Simulation summary

MnIrBr6 (space group R-3)
functional: MS1
DOS within ~0.4 eV of EF: 0.672 states/eV per atom
maximum spin magnetic moment on a single atom: 4.385 μB

MgScCu (space group I4mm)
functional: PET-OMat-S (machine-learned potential)
lowest q = 0 optical phonon frequency ν_opt (minus sign if imaginary): 175.0 cm^-1

Lu3AuO6 (space group P-1, No. 2)
functional: HSE12
remark: without LO-TO splitting
highest phonon wavenumber at q = 0 (without LO–TO splitting): 691 cm^-1

MnAl (space group P4/mmm, No. 123), under 10 GPa pressure
functional: MACE-MPA-0 (machine-learned potential)
remark: without LO-TO splitting
highest phonon wavenumber at q = 0 (without LO–TO splitting): 312 cm^-1

WMoGe4 (space group C2/m)
functional: DFT (PBEsol)
remark: without LO-TO splitting
highest phonon wavenumber at q = 0 (without LO–TO splitting): 268 cm^-1

Hg2TeSe (space group Pmn21)
functional: rVV10
theoretical E_gap: 0.00 eV

Y3Sb2Te (space group P-3m1, No. 164)
functional: PBEsol+SOC
theoretical E_gap: 0.00 eV

InGa4Sb5 (space group Imm2, No. 44)
functional: PET-OMat-S (machine-learned potential)
remark: without LO-TO splitting
highest phonon wavenumber at q = 0 (without LO–TO splitting): 206 cm^-1

Ga3AlPAs3 (space group P3m1, No. 156), (0001)-plane biaxial strain: +1%
functional: DFT (r2SCAN)
elastic strain energy: 2.492 meV per atom
average in-plane stress (tensile positive): 1.770 GPa

FeCo2NiB2 (space group Fmm2, No. 42)
functional: DFT (r2SCAN)
V/N: 8.8 Å³/atom

Ba2STe (space group P4/mmm, No. 123)
functional: DFT (PBEsol)
energy relative to the R-3m phase: 59.30 meV per atom

MoNi4 (space group R-3m)
functional: DFT (PBEsol)
remark: without LO-TO splitting
highest phonon wavenumber at q = 0 (without LO–TO splitting): 291 cm^-1

Zr2TiNbGe2 (space group P-4m2)
functional: MACE-MPA-0 (machine-learned potential)
highest phonon frequency at q = 0 for the cell used in the calculation: 264.6 cm^-1
E_mix (ref. ZrTiGe and ZrNbGe, both P4/nmm): -10.80 meV per atom

V6SnSb (space group Pm-3, No. 200)
functional: PBEsol+DMFT
maximum long-time d-shell magnetic moment in the paramagnetic phase: 0.275 μB
largest instantaneous d-electron local moment: 1.931 μB
effective mass enhancement: 1.358

Ni2AuCu (space group P4/mmm)
functional: PET-OMat-S (machine-learned potential)
elastic stiffness constant C44: 90.23 GPa
ν_VRH: 0.346
aggregate compressional wave velocity VP: 4.539 km s⁻¹
aggregate shear-wave velocity VS: 2.200 km s⁻¹
elastic Debye temperature θD: 314.8 K

Ca2BiSbO6 (space group R3, No. 146)
functional: DFT (r2SCAN)
E_f: -2.23 eV/atom